{"compound": "monoclinic magnesium cadmium zinc oxide (MgCd3Zn2O6)", "space_group": "Cm", "method": "PBEsol+U", "hole mass (harmonic mean over directions) [m_e]": 0.349}
{"compound": "cubic Pb2NiWO6 (lead nickel tungstate)", "space_group": "Fm-3m", "system": "-2% [001] uniaxial strain", "method": "PBEsol", "hole mass (harmonic mean over directions) [m_e]": 0.701, "largest spin moment on one atom [μB]": 1.584, "energy relative to the unstrained cell [meV/atom]": 2.763, "uniaxial stress, positive in tension [GPa]": -3.545}
{"compound": "triclinic CuIn2Se3Br", "space_group": "P1", "system": "+2% [100] uniaxial strain", "method": "PBEsol", "hole mass (harmonic mean over directions) [m_e]": 0.577}
{"compound": "monoclinic ordered Ge1.5Si1.5N4", "space_group": "C2", "method": "PBE", "remark": "doubtful", "hole mass (harmonic mean over directions) [m_e]": 1.424}
{"compound": "monoclinic WSSe", "space_group": "Cm", "system": "ε_biax = +1.6% in the (100) plane, all other strains zero", "method": "PBE+D3(BJ)", "hole mass (harmonic mean over directions) [m_e]": 0.697, "energy relative to the unstrained cell [meV/atom]": 7.476, "mean in-plane stress, positive in tension [GPa]": 4.014}
{"compound": "trigonal ordered Hg0.5Zn0.5S", "space_group": "P3m1", "method": "LDA", "hole mass (harmonic mean over directions) [m_e]": 0.162}
{"compound": "zinc-blende Si0.5Ge0.5", "system": "ε_biax = +1.5% in the (001) plane, all other strains zero", "method": "WC", "hole mass (harmonic mean over directions) [m_e]": 0.101}
{"compound": "trigonal ordered Ga0.5Al0.5N", "space_group": "P3m1", "system": "+1.5% [0001] uniaxial strain", "method": "PBE", "hole mass (harmonic mean over directions) [m_e]": 0.685, "energy relative to the unstrained cell [meV/atom]": 2.551, "uniaxial stress, positive in tension [GPa]": 4.998}
{"compound": "tetragonal YBi2O4Cl", "space_group": "P4/mmm", "system": "+1.5% [001] uniaxial strain", "method": "PBEsol", "hole mass (harmonic mean over directions) [m_e]": 0.922, "energy relative to the unstrained cell [meV/atom]": 1.014, "uniaxial stress, positive in tension [GPa]": 1.301}
{"compound": "hexagonal ordered W0.75Mo0.25Te2", "space_group": "P-6m2", "method": "PBEsol", "remark": "doubtful", "hole mass (harmonic mean over directions) [m_e]": 1.414}
{"compound": "orthorhombic ordered Hf0.25Zr0.75O2", "space_group": "Pmm2", "system": "-1.6% [010] uniaxial strain", "method": "PBEsol", "remark": "doubtful", "hole mass (harmonic mean over directions) [m_e]": 1.166}
{"compound": "tetragonal calcium lead fluoride (CaPbF4)", "space_group": "P4/mmm", "method": "LDA", "hole mass (harmonic mean over directions) [m_e]": 2.235}